First-principles data

At the DFT (r2SCAN) level, TiNbCo2 (Fm-3m) shows a calculated E_g of 0.00 eV.
According to hybrid DFT (HSE06), CrSbSe3 (Pnma) has a calculated minimum direct band gap of 1.55 eV.
According to DFT (r2SCAN), NaB3CN2 (Pm) (no spin) has a G of 70 GPa and an E of 174 GPa.
According to DFT (PBE), Tm2Ni8Be9 (R-3m) has a V/N of 10.9 Å^3/atom.
According to DFT (r2SCAN), EuMg2Sb2 (P-3m1) has a G of 30 GPa and an E of 73 GPa.
At the r²SCAN+U level, α-CoV2O6 (C2/m) shows a D_calc of 4.24 g/cm3 and a decomposition energy (negative if stable) of -17 meV/atom.
According to r²SCAN+rVV10, HfTa3Se2 (P4mm) has a magnetization M of 0.00 μB/atom.
At the DFT (r2SCAN) level, KPt2Zn2B (P4/mmm) (spin-restricted) shows a heat of formation of -0.23 eV/atom.
At the DFT (PBE) level, SmTl3 (Pm-3m) shows a heat of formation of -0.28 eV/atom. In experiments on SmTl3 (Pm-3m), the formation enthalpy is -37.91 kcal/mol (AuCu3 type, 298 K, DTA).
According to r²SCAN+D4, SeOBr2 (C2/c) has a V/N of 27.8 Å^3/atom.
At the r²SCAN+rVV10 level, BiAuSe2 (C2/m) (spin-restricted) shows a calculated E_g of 0.00 eV.
According to r²SCAN+U, NbVF6 (P1) has a heat of formation of -3.07 eV/atom.
At the r²SCAN+rVV10 level, Rb2LiAuI6 (I4/mmm) shows a V/N of 39.6 Å^3/atom.
At the DFT (r2SCAN) level, Fe2TiSb (Fm-3m) shows a V/N of 13.9 Å^3/atom.
At the HSE06, on the structure from r²SCANh, of the electrons alone, at long wavelengths level, ScBN2 (I-42d) shows a refractive index from the HSE06 hybrid functional of 2.621 and a birefringence Δn calculated with HSE06 of 0.173.
According to r²SCAN+D4, As3F13 (P1) has a magnetization M of 0.00 μB/atom.
According to DFT (r2SCAN), ThCr2Si2-type ScCo2Si2 has a G of 106 GPa and an E of 263 GPa.
At the DFT (r2SCAN) level, CsHgBr (P63/mmc) shows a heat of formation of -1.27 eV/atom.
At the DFT (r2SCAN) level, TiNbBe3Al (P6_3mc) shows a D_calc of 4.34 g/cm3, a decomposition energy (negative if stable) of 29 meV/atom and a total density of states (TDOS) at E_F of 0.44 per eV per atom.
At the DFT (r2SCAN) level, TaRhP (Pnma) shows a G of 81.3 GPa and an E of 221 GPa.
According to hybrid DFT (HSE06), ICl3 (P-1) has a calculated minimum direct band gap of 2.65 eV.
According to DFT (PBEsol), Li10Sm2Zn3 (I4/mmm) has a Hubbard-I promotion energy of an f electron into empty conduction states of 4.8 eV.
At the DFT (r2SCAN) level, MnRuF5 (C2/c) shows a maximum magnetic moment on an individual atom of 4.11 μB, a magnetisation μ_0M of 0.00 T and an energy by which FM order is favored over the best competing order of -11 meV per magnetic atom.
According to hybrid DFT (HSE06), K2BiScTe4 (P2/m) has a heat of formation of -1.06 eV/atom.